Calculated properties

The band of the C-C stretch of CH bonded to two C and Ru (the higher in wavenumber of 2 such; 2 modes per cell) at the reacting site after the step Si-H* + RuCp2 → Si-Ru(C5H5)* + CpH on Si(100)-(2×1), with one H on each dimer atom (1.2 nm² cell) was studied in rev-vdW-DF2 (remark: the product may have lower forms), where its average length of the bonds undergoing the stretching vibration equals 1.437 Å.
gaseous [ZnCl2]2 (name: zinc dichloride dimer) was studied in binary-encounter-Bethe (BEB) theory on Hartree-Fock orbitals with an ωB97M-V threshold (remark: not checked against measurements), where its total ionization cross section at an incident electron energy of 100 eV equals 16.1 Å², its total ionization cross section at an incident electron energy of 200 eV equals 13.2 Å², its total ionization cross section at an incident electron energy of 500 eV equals 8.21 Å² and its total ionization cross section at an incident electron energy of 1000 eV equals 5.17 Å².
Within PBEsol + Landauer transport, nickel impurity at the Σ5 (210)[001] symmetric tilt boundary in fcc rhodium (substituting for Rh, 6.19 solute atoms per nm²) (remark: the same calculation in r2SCAN missed its lab check on pure metals' clean boundaries; the solute changed the boundary's structure; what a magnetic solute adds depends strongly on the functional; the functionals differ on the solute's moment; may not be converged; its magnetic state is unsure) is found to have an additional specific resistance due to the solute of 0.088 fΩ m², a specific resistance of 0.406 fΩ m², an average electron reflection coefficient of 48.7 % and a Landauer conductance per unit cross-sectional area of 1.201 ×10¹⁵ S/m².
Within r2SCAN+rVV10//rev-vdW-DF2, HCO* dissociation into CO* + H* on ScSi(010) (Sc/Si termination, c < a < b setting) (remark: the same calculation in rev-vdW-DF2 missed its lab check; the program warned about an electronic state) is found to have an energy barrier for the surface reaction from the adsorbed initial state of 0.74 eV.
Within r2SCAN with HSE06 band edges, Er replacing Ga (Er_Ga) in zinc-blende GaAs (F-43m) (in the growth that favours it most, with chemical potentials relative to the elements of -3.52 eV for Er and -0.9 eV for Ga) (remark: the guest's 4f shell is frozen; not checked against measurements) is found to have a defect formation energy of the +2 charge state for E_F at the valence band edge of 2.76 eV, a defect formation energy of the 0 charge state for E_F at the valence band edge of 2.24 eV and a midgap formation energy of 2.24 eV.
Ga on Si's site next to P on Si's site in α-quartz SiO2 (P3221) (charge 0) was studied in r2SCAN (remark: such values missed their lab check), where its Si 2p E_B(defective) − E_B(pristine) in the initial-state picture for an atom 4.1 Å from the defect centre equals -0.55 eV and its Si 2p E_B(defective) − E_B(pristine) in the initial-state picture for an atom 4.5 Å from the defect centre equals 0.59 eV.
A Ga atom (bonded to 4 O; 3.79 Å from the defect) at an O vacancy (charge 0; the missing O was bonded to 1 In and 2 Zn; nearest metals Zn at 1.9 Å, In at 1.9 Å, Zn at 2.3 Å, Ga at 2.8 Å and Ga at 3.0 Å) in non-crystalline InGaZnO4 was studied in r2SCAN (remark: such values missed their lab check; a learned potential made the glass), where its ⁷¹Ga quadrupolar coupling constant C_Q equals 10.9 MHz and its electric-field-gradient (EFG) asymmetry η equals 0.67.
the aqueous cleavage of the Si-N bond of Si(NH2)2F-NHSiH3 (a cluster model of silicon nitride) by HF with H3O⁺ (3 further explicit waters, etchant at 1 mol/L, its parts already together, an alternative to the lowest path found, associative path) was studied in ωB97M-V/SMD//B3LYP-D4 (remark: this method missed its lab check; ωB97M-V's Si-N barriers are far below those from measured etch rates), where its Gibbs free energy barrier at 25 °C (largest rise from the reactants or any preceding minimum) equals 26.7 kJ/mol.
The reaction CH3* + H* → CH2* + H2(g) (elimination from an adsorbed fragment; the group's H leaves with the other site's H) at two neighbouring top atoms (C-CH3 and C-H) on otherwise H-terminated 4H-SiC(000-1) (0.98 nm² cell) was studied in r2SCAN+rVV10, where its H-H distance at the transition state (a bond that the reaction forms) equals 0.78 Å, its C-H distance at the transition state (a bond that the reaction breaks, shorter of two) equals 2.04 Å, its C-H distance at the transition state (a bond that the reaction breaks, longer of two) equals 2.23 Å and its lower bound on the magnitude of the unstable-mode frequency at the transition state equals 377 1/cm.
CH3CHNCH3 on Al/Ir-terminated IrAl(110) was studied in detailed balance with unit sticking on rev-vdW-DF2 (remark: this method missed its lab check on binding energies), where its desorption rate constant at 200 °C, log10(k/s⁻¹) equals 3.8, its desorption rate constant at 300 °C, log10(k/s⁻¹) equals 6.4 and its desorption rate constant at 400 °C, log10(k/s⁻¹) equals 8.2.
Within ωB97X-D3(BJ), gaseous Hf(SiH3)(OMe)3 (name: trimethoxo(silyl)hafnium) is found to have a zero-point energy of 4.054 eV.
the reaction CH3CH2CH3* → CH3CH2CH2* + H* on Si-terminated C54-TiSi2(111) was studied in rev-vdW-DF2 (remark: this method missed its lab check), where its energy barrier for the surface reaction from the adsorbed initial state equals 1.43 eV and its E_a,app (from the gas-phase reactant) equals 1.13 eV.